Calculated properties

When dissociation of adsorbed SiHCl₃ into adsorbed SiHCl₂ and adsorbed Cl on Ni-terminated δ-Ni₂Si(100), axes ordered b < a < c, at a PF₃ precoverage of 2.9 nm⁻² (slab area 1.05 × 10⁻¹⁴ cm² per cell) is calculated with harmonic transition-state theory on RPBE//rev-vdW-DF2 (remark: the layer rearranges into a higher form than its reference, and a lower one may exist; an adsorbed state may be short-lived; it may split as it lands; the reactant is unbound in this method, so this means little), the log10 of the forward rate constant in s⁻¹ (200 °C) is 7.2, the log10 of the forward rate constant in s⁻¹ (300 °C) is 8.1 and the log10 of the forward rate constant in s⁻¹ (400 °C) is 8.8.

When the reaction Rh(EtCp)(chd)* → Rh(EtCp)* + chd* on Rh(211) (chd: 1,3-cyclohexadiene) is calculated with harmonic transition-state theory on RPBE//rev-vdW-DF2 (remark: an adsorbate's ring lies on the surface, and has nearly left its metal; DFT didn't follow the whole path), the log10 of the forward rate constant in s⁻¹ (200 °C) is 13.0, the log10 of the forward rate constant in s⁻¹ (300 °C) is 13.1, the log10 of the forward rate constant in s⁻¹ (400 °C) is 13.1 and the log10 of the backward rate constant in s⁻¹ (300 °C, per site at unit coverages) is -5.7.

When the reaction CH3CH2CHC* → CH3CHCHC* + H* on Ir(100) is calculated with harmonic transition-state theory on r²SCAN+rVV10//rev-vdW-DF2 (remark: the same calculation in rev-vdW-DF2 missed its lab check on barriers), the log10 of the forward rate constant in s⁻¹ (200 °C) is 7.5, the log10 of the forward rate constant in s⁻¹ (300 °C) is 8.3, the log10 of the forward rate constant in s⁻¹ (400 °C) is 9.0 and the log10 of the backward rate constant in s⁻¹ (300 °C, per site at unit coverages) is 3.3.

When the reaction Ru(CH2CHCHCH2)(PhEt)* → Ru(PhEt)* + CH2CHCHCH2* on Ru(10-11) (PhEt: ethylbenzene) is calculated with harmonic transition-state theory on rev-vdW-DF2 (remark: this method missed its lab check on barriers; an adsorbate's ring lies on the surface, and has nearly left its metal), the log10 of the forward rate constant in s⁻¹ (200 °C) is 11.3, the log10 of the forward rate constant in s⁻¹ (300 °C) is 11.6 and the log10 of the forward rate constant in s⁻¹ (400 °C) is 11.8.

We ran harmonic transition-state theory on rev-vdW-DF2 on the dissociation of adsorbed H₂O into adsorbed OH and H on (CH₃)₃CN-precovered Mo(110) (2.9 (CH₃)₃CN per nm²) (slab area 1.75 × 10⁻¹⁴ cm² per cell) (remark: this method missed its lab check on clean surfaces' barriers) and found that its log10 of the forward rate constant in s⁻¹ (200 °C) is 10.8, its log10 of the forward rate constant in s⁻¹ (300 °C) is 11.1, its log10 of the forward rate constant in s⁻¹ (400 °C) is 11.3 and its log10 of the backward rate constant in s⁻¹ (300 °C, per site at unit coverages) is -2.7.

When the reaction CHC* → CH* + C* on Al-terminated D023-ZrAl3(110) is calculated with harmonic transition-state theory on optB88-vdW//rev-vdW-DF2 (remark: the same calculation in rev-vdW-DF2 missed its lab check on barriers; the saddle has no imaginary mode on a rigid slab), the log10 of the forward rate constant in s⁻¹ (200 °C) is 1.1, the log10 of the forward rate constant in s⁻¹ (300 °C) is 3.2, the log10 of the forward rate constant in s⁻¹ (400 °C) is 4.6 and the log10 of the backward rate constant in s⁻¹ (300 °C, per site at unit coverages) is 1.1.

We ran harmonic transition-state theory on r²SCAN+rVV10//rev-vdW-DF2 on CH₂CHCH₂* → CH₂CHCH* + H*, Al/Cu-terminated θ-CuAl₂(101) (remark: the same calculation in rev-vdW-DF2 missed its lab check on barriers; the surface itself rearranges) and found that its log10 of the forward rate constant in s⁻¹ (200 °C) is 2.1, its log10 of the forward rate constant in s⁻¹ (300 °C) is 4.0 and its log10 of the forward rate constant in s⁻¹ (400 °C) is 5.3.

We ran harmonic transition-state theory on optB88-vdW//rev-vdW-DF2 on H₂O* + I* → HI* + OH* on CoSi₂(110) (Co/Si termination) (remark: the same calculation in rev-vdW-DF2 missed its lab check on barriers) and found that its log10 of the forward rate constant in s⁻¹ (200 °C, per site at unit coverages) is 7.2, its log10 of the forward rate constant in s⁻¹ (300 °C, per site at unit coverages) is 8.0, its log10 of the forward rate constant in s⁻¹ (400 °C, per site at unit coverages) is 8.5 and its log10 of the backward rate constant in s⁻¹ (300 °C, per site at unit coverages) is 10.9.